Computed values

compound & space group & case & theory & average volume per atom [Å^3/atom] \\
\hline
palladium nickel platinum silicide Pd$_2$NiPtSi$_2$ & #115 & 1:1 superlattice & N12 & 13.5 \\